Calculated properties

When magnesium scandium sulfide (MgSc2S4) (space group R-3m) is calculated with r²SCAN+D3(BJ), the compression modulus is 40 GPa.